Calculated properties

Q: What does scalar-relativistic CCSD(T) give for an isolated pair of neutral B and Ag atoms (lowest electronic state found, head-on collision, by centre-of-mass energy) (remark: not checked against measurements)?
A: The apsis of the collision at 1000 eV is 0.388 Å and the apsis of the collision at 3000 eV is 0.2471 Å.

Q: What does scalar-relativistic LDA give for an isolated pair of neutral Ca and Au atoms (lowest electronic state found, head-on collision, by centre-of-mass energy) (remark: not checked against measurements)?
A: The apsis of the collision at 1 eV is 1.844 Å, the apsis of the collision at 3 eV is 1.756 Å, the apsis of the collision at 10 eV is 1.580 Å, the apsis of the collision at 30 eV is 1.358 Å, the apsis of the collision at 100 eV is 1.093 Å and the apsis of the collision at 300 eV is 0.859 Å.

Task: estimate the scalar-relativistic Hartree-Fock result for a neutral Cs atom interacting with a neutral Os atom in vacuum (lowest state found, impact parameter b = 0, vs. Ecm) (remark: not checked against measurements).
Answer: apsis of the collision at 300 eV 1.029 Å, apsis of the collision at 1000 eV 0.768 Å and apsis of the collision at 3000 eV 0.565 Å

Task: estimate the scalar-relativistic r2SCAN result for a neutral Zn atom interacting with a neutral Pd atom in vacuum (lowest state found, impact parameter b = 0, vs. Ecm) (remark: not checked against measurements).
Answer: apsis of the collision at 1000 eV 0.615 Å and apsis of the collision at 3000 eV 0.4451 Å

Q: What does scalar-relativistic Hartree-Fock give for a neutral Kr atom interacting with a neutral Pb atom in vacuum (lowest state found, impact parameter b = 0, vs. Ecm) (remark: not checked against measurements)?
A: The apsis of the collision at 300 eV is 0.979 Å, the apsis of the collision at 1000 eV is 0.724 Å and the apsis of the collision at 3000 eV is 0.524 Å.

Task: estimate the scalar-relativistic r2SCAN result for a neutral K atom interacting with a neutral Ir atom in vacuum (lowest state found, impact parameter b = 0, vs. Ecm) (remark: not checked against measurements).
Answer: apsis of the collision at 300 eV 0.845 Å, apsis of the collision at 1000 eV 0.617 Å and apsis of the collision at 3000 eV 0.4363 Å

Task: estimate the scalar-relativistic ωB97M-V result for an isolated pair of neutral He and O atoms (lowest electronic state found, head-on collision, by centre-of-mass energy) (remark: not checked against measurements).
Answer: apsis of the collision at 1 eV 1.511 Å, apsis of the collision at 3 eV 0.944 Å, apsis of the collision at 10 eV 0.680 Å, apsis of the collision at 30 eV 0.525 Å, apsis of the collision at 100 eV 0.3703 Å and apsis of the collision at 300 eV 0.2403 Å

Q: What does scalar-relativistic ωB97M-V give for a neutral S atom interacting with a neutral Pt atom in vacuum (lowest state found, impact parameter b = 0, vs. Ecm) (remark: not checked against measurements)?
A: The apsis of the collision at 300 eV is 0.829 Å, the apsis of the collision at 1000 eV is 0.593 Å and the apsis of the collision at 3000 eV is 0.418 Å.

Q: What does scalar-relativistic ωB97M-V give for a neutral C atom interacting with a neutral Lu atom in vacuum (lowest state found, impact parameter b = 0, vs. Ecm) (remark: not checked against measurements)?
A: The apsis of the collision at 1 eV is 1.477 Å, the apsis of the collision at 3 eV is 1.397 Å, the apsis of the collision at 10 eV is 1.238 Å, the apsis of the collision at 30 eV is 1.048 Å, the apsis of the collision at 100 eV is 0.831 Å and the apsis of the collision at 300 eV is 0.633 Å.

Q: What does scalar-relativistic ωB97M-V give for a neutral V atom interacting with a neutral Cs atom in vacuum (lowest state found, impact parameter b = 0, vs. Ecm) (remark: not checked against measurements)?
A: The apsis of the collision at 1 eV is 2.265 Å, the apsis of the collision at 3 eV is 2.017 Å, the apsis of the collision at 10 eV is 1.730 Å, the apsis of the collision at 30 eV is 1.450 Å, the apsis of the collision at 100 eV is 1.141 Å and the apsis of the collision at 300 eV is 0.874 Å.

Task: estimate the scalar-relativistic Hartree-Fock result for a neutral Mn atom interacting with a neutral Sn atom in vacuum (lowest state found, impact parameter b = 0, vs. Ecm) (remark: not checked against measurements).
Answer: apsis of the collision at 1 eV 2.203 Å, apsis of the collision at 3 eV 2.021 Å, apsis of the collision at 10 eV 1.736 Å, apsis of the collision at 30 eV 1.439 Å, apsis of the collision at 100 eV 1.131 Å and apsis of the collision at 300 eV 0.857 Å

Q: What does scalar-relativistic PBE0 give for an isolated pair of neutral Ni and Cd atoms (lowest electronic state found, head-on collision, by centre-of-mass energy) (remark: not checked against measurements)?
A: The apsis of the collision at 1 eV is 2.001 Å, the apsis of the collision at 3 eV is 1.847 Å, the apsis of the collision at 10 eV is 1.605 Å, the apsis of the collision at 30 eV is 1.360 Å, the apsis of the collision at 100 eV is 1.089 Å and the apsis of the collision at 300 eV is 0.843 Å.